Calculated properties

| compound | space group | case | functional | remark | net magnetic moment [μB/atom] | expt. |
|---|---|---|---|---|---|---|
| NiO8ICl | R3, #146 | - | rVV10 | - | 0.18 | - |
| Cr2Mo2FeCoB4 | P2/m, #10 | - | SCAN | - | 0.68 | - |
| FeB | Cmcm | - | r2SCAN | - | 0.93 | FeB (Pnma): saturation moment per atom 0.56 μB (extrapolated to 0 K) |
| MnSb2F12 | P-1, #2 | 2D sheet, 2 layers | rVV10 | - | 0.33 | - |
| Mn3AlC | Pm-3m | - | r2SCAN | - | 1.87 | saturation moment per atom 0.756 μB |
| NiAg | P-6m2 | (11-20) surface, 6.7 Å film | r2SCAN | doubtful | 0.30 | - |
| Ti2CrN3 | P-3m1 | (10-10) surface, 10.3 Å film | LDA | - | 0.22 | - |
| CuFeI4 | P2/m | sheet, 1 layer | rev-vdW-DF2 | - | 0.76 | - |
| vanadium nickel telluride VNi3Te8 | C2/m, #12 | 2D sheet, 1 layer | rVV10 | - | 0.14 | - |
| ordered Mg0.75Zn0.25O | - | (100) thin film, about 8 Å thick, with Cu for the outermost Mg | PBE | - | 0.03 | - |
| intermetallic SmScCo4 | F-43m, #216 | - | r2SCAN | - | 1.68 | - |
| Rh | - | (001) thin film, about 12 Å thick, with Co for the outermost Rh | PBE | - | 0.83 | - |